With r²SCAN, we obtain for a nitrogen dopant on an oxygen site (site 2 of 4) in TiLi2Cs2O4 [#2] (1 of 16 replaced) a total magnetization of the cell of 1 μ_B and a largest atomic spin magnetic moment of 0.675 μ_B.
Calculations on the (101) surface of ZrCr2Al4 [I4/mmm] (11.8 Å film) with r2SCAN-L (remark: doubtful: it includes the strain energy of another functional's geometry) yield a surface energy of 1.67 J/m².
Calculations on the (110) face of fcc Zr (14.2-Å-thick slab) with GGA-PBEsol yield a near-Fermi-level density of states (DOS, window half-width ≈ 0.2 eV) of 1.510 states/eV per atom.
Calculations on a neutral vacancy on the selenium sublattice (site 4 of 5) in Zn6MgSe5Te2 [#160] (simulation box of 42 atoms) with LDA yield a calculated maximum gap around the Fermi energy of 0.353 eV and a calculated electronic gap between occupied and empty levels of 0.353 eV.
Calculations on PtSn3S8 [#166] with r2SCAN+D3(BJ) yield a hole effective mass (harmonic mean over directions) of 0.982 m_0.
With r²SCAN, we obtain for the (11-20) face of Cu3PtCo3 [#160] (5.1-Å-thick slab) a surface energy of 1.94 J/m².
With HSE03, we obtain for a magnesium dopant on a scandium site in Ir3ScB2 [#191] (Mg doping level: 25%) (remark: doubtful: the cells may differ in a second way, such as a distortion that only some of them made, so their differences needn't come from the stated change) a near-Fermi-level density of states (DOS, window half-width ≈ 0.4 eV) of 0.143 states/eV per atom.
Calculations on Ga6La3SiGe5 [#146] with PET-OMat-S (machine-learned potential) yield a formation enthalpy of -0.45 eV atom⁻¹.
Calculations on the (001) face of Pd10Mn [#12] (17.7-Å-thick slab) with GAM yield an electron work function of 4.62 eV.
Calculations on a neutral vacancy on the nickel sublattice (site 2 of 3) in Ni3RhFe4 [#51] (simulation box of 32 atoms) with GGA-PBEsol yield a near-Fermi-level density of states (DOS, window half-width ≈ 0.4 eV) of 1.153 states/eV per atom, a spin polarisation of the electronic states near the Fermi level of -15.75 %, a total magnetization of the cell of 49.98 μ_B and a largest atomic spin magnetic moment of 2.665 μ_B.
Calculations on the (11-20) face of Al2Ga2NP3 [#160] (9.2-Å-thick slab) with mBEEF yield a calculated E_g (direct) of 1.894 eV.
Calculations on BiFeSc4 [#15] with SevenNet-0 (machine-learned potential) yield a V/N of 22.6 Å^3/atom.
Calculations on Al5Ag4 [#2] with PET-MAD-S 1.6 (machine-learned potential) yield a G_H of 27.10 GPa, a Young's modulus (Voigt–Reuss–Hill average) of 74.25 GPa, a Voigt-Reuss-Hill Poisson ratio ν_VRH of 0.370, a v_L (polycrystal) of 4.530 km/s, a transverse sound velocity v_t of the polycrystalline aggregate of 2.060 km/s and a Debye temperature from elastic constants of 272.3 K.
Calculations on a niobium dopant on a lanthanum site in t-VLaO4 (1 of 6 replaced) with GGA-PBEsol yield a substitution energy of 5.65 eV.
Calculations on ScFeGe [I4/mmm] with HSE06 yield a magnetic moment of 0.47 μB/atom.
Calculations on a freestanding sheet of CuBr2 [#12] (3-layer) with LDA yield a calculated energy gap of 0.00 eV.
Calculations on a neutral As interstitial in Ga6Al2N3As5 [P1] (32-atom cell) with r2SCAN+D3(BJ) yield a calculated electronic gap between occupied and empty levels of 0.000 eV.
With r²SCAN, we obtain for the (010) face of GeSiC [#8] (5.0-Å-thick slab) an electron work function of 4.59 eV.
Calculations on the (0001) face of hcp Ba [#194] (7.1-Å-thick slab) with LDA yield an electron work function of 2.60 eV. Experiment gives Ba (bcc (A2), Im-3m) a work function of 2.56 eV (photoelectric).
Calculations on Cu12Pt3Ni [#229] with PET-OMat-S (machine-learned potential) yield a formation enthalpy of -0.10 eV atom⁻¹.
Calculations on Sc4Y2AsS5 [#1] with r2SCAN+SOC yield a formation enthalpy of -2.10 eV atom⁻¹.
With SCAN, we obtain for GaSr2SiN [#11] (remark: doubtful: it includes the strain energy of another functional's geometry) a formation enthalpy of -0.68 eV atom⁻¹.
With MS-B86bl, we obtain for the (001) face of NiSeS [#198] (14.2-Å-thick slab) an electron work function of 4.77 eV.
With r2SCAN+D3(BJ), we obtain for a selenium dopant on an oxygen site (site 2 of 3) in Te4O9 [#148] (1 of 18 replaced) a substitution energy of 3.33 eV.